Task: estimate the r2SCAN result for Pd₃In₂Sb [Cmcm, No. 63].
Answer: formation enthalpy -0.51 eV per atom

Task: estimate the PBEsol result for CsPdBr₃(010) surface [C2/m, No. 12] (d_slab = 16.1 Å).
Answer: VBM depth below vacuum 6.07 eV

Q: What does LDA give for Na₄SnSe₄ [P4̄2₁c, No. 114]?
A: The mean atomic volume is 25.4 A^3/atom.

Q: What does LDA give for Cl substituting for S (site 6 of 7) in GeSb4S7 [P21/m] (1 in 28) (remark: doubtful: it includes the strain energy of another functional's geometry)?
A: The substitution energy is -0.21 eV.

Task: estimate the PBEsol result for the (110) surface of ThSi2-type YSi2 [I41/amd] (8.3 Å film).
Answer: surface energy γ 0.89 J/m2

Q: What does PBEsol give for Ag₂AsSe₃ [Imm2, No. 44]?
A: The average DOS within approximately ±0.2 eV of the Fermi level is 0.439 states/eV per atom.

Task: estimate the r2SCAN result for Hf2Ti4PdSb [Pm].
Answer: average distance between Ti and its 14 nearest neighbours 3.049 angstrom and average distance between Hf and its 14 nearest neighbours 3.059 angstrom

Q: What does r2SCAN+SOC give for Sc₂RuAl₃(101̄0) surface [P6₃/mmc, No. 194] (d_slab = 4.6 Å) (remark: doubtful: it includes the strain energy of another functional's geometry)?
A: The surface energy γ is 1.49 J/m2.

Task: estimate the MACE-MPA-0 (machine-learned potential) result for CaZnSbH [R-3m].
Answer: lowest optical phonon frequency at Γ (imaginary shown as negative) 64.67 cm^-1

Task: estimate the r2SCAN result for a neutral Te-on-S antisite (site 2 of 5) in ZrMo3S5Te3 [P3m1] (36-atom cell) (remark: doubtful).
Answer: total spin moment per cell 2.058 μ_B

Task: estimate the r2SCAN result for ZrNiAl(101̄0) surface [P6̄2m, No. 189] (d_slab = 5.9 Å).
Answer: surface energy γ 2.29 J/m2

Q: What does PBEsol give for ordered In₀.₅Al₀.₅Se [P1̄, No. 2] (remark: without LO-TO splitting)?
A: The highest phonon wavenumber at q = 0 (without LO–TO splitting) is 410 cm^-1.